Q: What does LC-ωPBE-D3(BJ)/SMD//B3LYP-D4 give for the aqueous reaction H2O + GeH2(SiH3)2 → H2 + GeH(OH)(SiH3)2 (undissociated molecules at 1 mol/L in pure water, no explicit solvent) (remark: checked against only a few measurements)?
A: The Gibbs energy of reaction at 25 °C is 15.7 kJ/mol.

Q: What does rev-vdW-DF2 give for a pseudomorphic Mg overlayer on Ta(100) (remark: the same calculation in r2SCAN+rVV10 missed its lab check on wetting)?
A: The energy per atom to add monolayer 1 from the unstrained bulk metal (negative if it wets) is -0.76 eV, the energy per atom to add monolayer 2 from the unstrained bulk metal is 0.00 eV, the energy per atom to add monolayer 3 from the unstrained bulk metal is 0.00 eV, the change in surface energy from the first monolayer, against the bulk metal is -1.12 J/m², the binding energy per atom of the first monolayer against free atoms (positive if bound) is 2.13 eV and the energy per atom to bury the first monolayer under the substrate's top layer is 2.56 eV.